GeSb2Se4, 2D form, bilayer, 0° twist, Se over deeper-lying Se; LDA (remark: doubtful); vacuum work function: 5.85 eV
ZrSeTe, 2D form, 180°-twisted bilayer, Se-on-Te stacking; PBE+D3(BJ) (remark: doubtful); vacuum work function: 4.92 eV
NbS2, sheet, two layers, parallel, S over Nb; PBE+D3(BJ); vacuum work function: 6.10 eV
iron bromide FeBr2, 2D form, bilayer, 0° twist, Br over deeper-lying Br; rev-vdW-DF2; vacuum work function: 5.42 eV
HfSTe, 2D form, 180°-twisted bilayer, S-on-Hf stacking; PBE+D3(BJ); vacuum work function: 5.25 eV
iron iodide FeI2, 2D form, bilayer, 0° twist, I over deeper-lying I; rev-vdW-DF2; vacuum work function: 5.15 eV
tantalum sulfide TaS2, 2D form, bilayer, 0° twist, S over deeper-lying S; r2SCAN+rVV10; vacuum work function: 5.16 eV
indium aluminum oxide InAlO3, 2D form, bilayer, 180° twist, O on top of O; PBE+D3(BJ) (remark: doubtful); vacuum work function: 7.94 eV
indium gallium selenide In2GaSe4, 2D form; rev-vdW-DF2 (remark: doubtful); vacuum work function: 4.36 eV
cobalt oxide CoO2, 2D form, two monolayers in the same orientation, oxygen above cobalt; r2SCAN+D3(BJ); vacuum work function: 8.09 eV
yttrium chloride YCl, 2D form; r2SCAN; vacuum work function: 4.81 eV
NbOS, 2D form; PBE (remark: doubtful); vacuum work function: 6.00 eV
TaSSe, 2D form, two monolayers in the same orientation, selenium above tantalum; PBE+D3(BJ) (remark: doubtful); vacuum work function: 5.72 eV
C, 2D form, untwisted bilayer, C facing a hollow of the other layer; r2SCAN (remark: doubtful); vacuum work function: 4.35 eV
SnSTe, sheet, two layers, parallel, Te over Te; optB86b-vdW (remark: doubtful); vacuum work function: 5.66 eV
niobium selenide NbSe2, 2D form, 180°-twisted bilayer, Se-on-Nb stacking; rev-vdW-DF2; vacuum work function: 5.76 eV